{"formula": "amorphous SiO2 surface carrying 4.1 × 10¹⁴ OH/cm²", "case": "band of the symmetric Si-O stretch of OH bonded to Si (mixed with the motion of the slab's own bonds; one mode per cell) at the reacting site after the step O-H* + SiMe3Cl → O-SiMe3* + HCl, cell area 1.5 nm²", "xc": "rev-vdW-DF2", "remark": "such values missed their lab check in r2SCAN+rVV10; one small patch, and a learned potential made the glass; the product may have lower forms", "harmonic vibrational frequency [cm⁻¹]": 880}
{"formula": "amorphous Si3N4 with 4.3 NH2 and 4.3 NH per nm²", "case": "isopropoxodimethylaluminium adsorbed, 1.16 nm² cell", "xc": "transition-state theory on HSE06-D3(BJ)//r²SCAN+rVV10", "remark": "not checked against measurements; one patch of a glass that a learned potential made; the slab has a lower form", "Arrhenius activation energy of molecular desorption at 250 °C [eV]": 2.00, "log10 of the molecular desorption rate constant in s⁻¹ at 150 °C": -3.4, "log10 of the molecular desorption rate constant in s⁻¹ at 250 °C": 1.1, "log10 of the molecular desorption rate constant in s⁻¹ at 350 °C": 4.2, "log10 of the molecular desorption rate constant in s⁻¹ at 450 °C": 6.4}
{"formula": "low-density non-crystalline InGaZnO4 (mass density 5.24 g/cm³)", "case": "O atom (bonded to 1 In and 2 Ga; 3.59 Å from the defect) at interstitial H (charge +1; as a hydroxyl; nearest metals Ga at 2.4 Å, Ga at 2.5 Å, Ga at 2.5 Å, Ga at 2.6 Å and Zn at 2.8 Å)", "xc": "HSE06 on r²SCAN geometries", "remark": "such values missed their lab check; a learned potential made the glass", "¹⁷O C_Q [MHz]": 4.32}
{"formula": "Ru", "sg": "P6_3/mmc", "case": "Sb_Ru at the (0001) I1 stacking fault", "xc": "r2SCAN meta-GGA", "Bader charge of Sb at the site nearest the fault plane [e]": 0.36, "nearest-neighbor distance of Sb on the site nearest the fault plane [Å]": 2.729, "Bader charge on Sb in the bulk-like region far from the fault [e]": 0.43, "nearest-neighbor distance of Sb far from the fault [Å]": 2.705, "defect relaxation volume away from the fault, in the bulk-like region [Å3]": 5.9}
{"formula": "gas-phase dissociative electron attachment e⁻ + InMe2I → InMe2 + I⁻", "xc": "B2GP-PLYP-D3(BJ)//ωB97X-D3(BJ)", "remark": "not checked against measurements", "thermochemical reaction threshold ΔE(0 K) [eV]": 0.32}
{"formula": "clean Mo(110)", "case": "MoCl5 adsorbed on a full inhibitor layer of trimethoxy(phenyl)silane (bound by SiPh(OMe)3 → SiC9H13O3* + ½ H2; 1.3 per nm²), 1.54 nm² supercell", "xc": "r²SCAN+rVV10", "d(Cl_ads–Mo_surf), shortest [Å]": 2.47, "elevation of the precursor's Mo above the highest non-hydrogen atom of the undisturbed layer [Å]": -1.3, "net charge of the adsorbed molecule by Bader charge analysis [e]": -1.53}
{"formula": "the gas-phase reaction P(SMe)3 → P(SMe)2 + SMe", "xc": "a collision-limit estimate on ωB97M-V//PBE0-D3(BJ)", "remark": "not checked against measurements", "upper-limit estimate of log10(k_∞ / s⁻¹) at T = 200 °C": -9.3, "upper-limit estimate of log10(k_∞ / s⁻¹) at T = 300 °C": -4.3, "upper-limit estimate of log10(k_∞ / s⁻¹) at T = 400 °C": -0.9}
{"formula": "clean stepped Si(001)-2×1 with rebonded SB steps", "case": "reaction Si2H6(g) → Si2H5* + H* (dissociative adsorption) at two neighbouring rebonded atoms at a step's foot (bare Si and bare Si), 4.73 nm² surface cell", "xc": "transition-state theory on r²SCAN+rVV10", "remark": "this method missed its lab check on barriers; other bonds change too; the steps were kept buckled, though a level form with spins is lower in some methods", "log10 of the rate constant in s⁻¹ from the adsorbed state at 400 °C": 11.0, "log10 of the rate constant in s⁻¹ from the adsorbed state at 600 °C": 11.2, "log10 of the rate constant in s⁻¹ from the adsorbed state at 800 °C": 11.4, "log10 of the rate constant in s⁻¹ from the adsorbed state at 1000 °C": 11.5}
{"formula": "gas-phase dissociation MoMeF2⁻ → MoF2 + CH3⁻", "xc": "ωB97M-V//ωB97X-D3(BJ)", "remark": "not checked against measurements", "reaction energy for dissociation at 0 K [eV]": 3.62}
{"formula": "O-site N dopant in amorphous InGaZnO (In/Ga/Zn = 10/1/1)", "case": "replacing O that was bonded to In at 2.11, 2.18, 2.20 and 2.44 Å, Fermi energy at the conduction band edge, with respect to ½N2 and ½O2", "xc": "HISS", "remark": "a learned potential made the glass; not checked against measurements, and a related check on crystals missed; a single hole may be bound too weakly; one site in one model", "defect formation energy, q = 0 [eV]": 4.67}
{"formula": "C at the Σ9 (221)[1-10] symmetric tilt grain boundary in fcc Cu", "case": "at interstitial sites, 2.61 atoms nm⁻² of solute", "xc": "r²SCAN + Landauer transport", "remark": "this method missed its lab check on pure metals' clean boundaries", "solute-induced increase in specific grain boundary resistance [fΩ m²]": 0.158, "Sharvin-corrected specific resistance [fΩ m²]": 0.407, "mean electron reflection probability [%]": 31.7, "G/A (Landauer) [×10¹⁵ S/m²]": 0.7789}
{"formula": "ZrCl4 adsorbed on bare rutile TiO2(110)", "case": "coverage 0.87 per nm², reacted: split into ZrCl3 (on O and Ti) and Cl (on Ti), 1 Zr-Cl bond opened", "xc": "RPBE-D3//r²SCAN+rVV10", "remark": "not checked against measurements; depends on the slab's thickness; other products may be lower", "E_ads for reactive adsorption from the gas phase (negative if exothermic) [eV]": -2.32}